Simulation summary

- a free-standing (100) film of 6 cation layers cut from antipolar orthorhombic (Pbca) ZrO2, indexed on a 10.1 × 5.3 × 5.1 Å cell, with 2 × (O replaced by 2 F) on each face per 27 Å² cell: r²SCAN+rVV10 (remark: the same calculation in HSE06 missed its lab check; the k-mesh can miss a band edge) bulk-referenced ionization potential (average of the two surfaces) 8.09 eV
- a free-standing (100) film of 2 cation layers cut from polar orthorhombic (Pca21) HfO2, polar axis c, with 2 H2O taken up on each face per 25 Å² cell: HSE06 on r²SCAN+rVV10 geometries (remark: this method missed its lab check; sensitive to the arrangement of H; the k-mesh can miss a band edge) bulk-referenced ionization potential (average of the two surfaces) 6.84 eV